{"formula": "a-HfO2 (6.7 OH/nm²)", "case": "reaction [C4H7O2]* + Hf(NMe2)4 → NMe2* + [C4H7O2]Hf(NMe2)3* (Hf(NMe2)4 = tetrakis(dimethylamido)hafnium) at a full inhibitor layer of butanoic acid (bound by nPrCOOH + OH* → C4H7O2* + H2O; 5.0 per nm²), less one molecule per cell,, 1.19 nm² cell, gas at 10 Pa", "xc": "transition-state theory on ωB97M-V//r2SCAN+rVV10", "remark": "not checked against measurements; a higher saddle may lie on the way; from a constrained structure, not a true saddle; one patch of a glass that a learned potential made; the product can fall back, so it assumes a further step that takes 1 s; with estimated vibrations", "common logarithm of the net per-site reaction rate in s⁻¹ at 150 °C, competition from other reactions ignored": -42.7, "common logarithm of the net per-site reaction rate in s⁻¹ at 250 °C, competition from other reactions ignored": -38.5, "common logarithm of the net per-site reaction rate in s⁻¹ at 350 °C, competition from other reactions ignored": -35.7}
{"formula": "clean TiN (100) facet", "case": "Mo(CO)6 adsorbed on a full inhibitor layer of CF3COOH (bound by CF3COOH → C2O2F3* + ½ H2; 5.6 per nm²), 1.78 nm² cell", "xc": "transition-state theory on optB88-vdW//r2SCAN+rVV10", "remark": "not checked against measurements; with estimated vibrations", "log10 of the rate coefficient for molecular desorption in s⁻¹ at 150 °C": 12.4}
{"formula": "methylated amorphous SiO2 (a model of SiOCH), with 2.8 Si-CH3 and 1.4 OH per nm²", "case": "reaction O-H* + Ru(tmm)(CO)3 → O-Ru(CO)3(tmm·H)* (Ru(tmm)(CO)3 = tricarbonyl(trimethylenemethane)ruthenium) at a full inhibitor layer of (3-aminopropyl)triethoxysilane (bound by APTES + H* → SiC7H18NO2* + C2H6O; 0.7 per nm²), 1.45 nm² cell", "xc": "HSE06-D3(BJ)//r2SCAN+rVV10", "remark": "not checked against measurements; one patch of a glass that a learned potential made; the slab may have a lower form", "ETS − E(separated reactants) [eV]": 0.98, "activation barrier from the adsorbed state [eV]": 1.71, "ΔETS, inhibited minus uninhibited surface, each at its best site [eV]": 0.55, "E(adsorbed products) − E(separated reactants) [eV]": -0.05}
{"formula": "bare W(110)", "case": "reaction MoO2(acac)2 → C10H13MoO6* + H* (by C-H scission; MoO2(acac)2 = bis(acetylacetonato)dioxomolybdenum) at a full inhibitor layer of acetic acid (bound by AcOH → C2H3O2* + ½ H2; 7.4 per nm²), less one molecule per cell,, 1.48 nm² cell, gas at 10 Pa", "xc": "transition-state theory on rev-vdW-DF2//r2SCAN+rVV10", "remark": "not checked against measurements; a product has no bond to the surface, and might desorb; assumes that the H is carried off; with estimated vibrations", "common logarithm of the net per-site reaction rate in s⁻¹ at 150 °C, competition from other reactions ignored": -17.0, "common logarithm of the net per-site reaction rate in s⁻¹ at 250 °C, competition from other reactions ignored": -15.0, "common logarithm of the net per-site reaction rate in s⁻¹ at 350 °C, competition from other reactions ignored": -13.5}
{"formula": "clean (0001) surface of ruthenium", "case": "reaction Ru(tmm)(CO)3 → Ru(tmm)(CO)2* + CO* (Ru(tmm)(CO)3 = tricarbonyl(trimethylenemethane)ruthenium) at a full inhibitor layer of (3-aminopropyl)triethoxysilane (bound by APTES → SiC9H22NO3* + ½ H2; 1.3 per nm²), 1.57 nm² cell, gas at 10 Pa", "xc": "transition-state theory on r2SCAN+rVV10", "remark": "not checked against measurements; from a constrained structure, not a true saddle; the inhibitors move aside, over an unknown barrier; the rate leaves out the wait in a deeper state, so may be far too fast; the top may be a constrained point on the way into the layer; with estimated vibrations", "log10 of the forward prefactor in s⁻¹ at 250 °C, with the adsorbed state as the initial state": 12.1, "log10 k_fwd (k_fwd in s⁻¹, adsorbed reactant) at 250 °C": 8.8}
{"formula": "c(2×2)-Cl phase on Cu(100), half a monolayer in the fourfold hollow sites", "case": "reaction RuO4 → RuO3(Cl)* + O* (insertion of its Ru=O into the surface's bond to Cl, with what it took from the surface in brackets, in which further bonds part too), 1.01 nm² cell", "xc": "optB88-vdW//r2SCAN+rVV10", "remark": "not checked against measurements; other bonds change too", "E(adsorbed products) − E(separated reactants) [eV]": -0.21}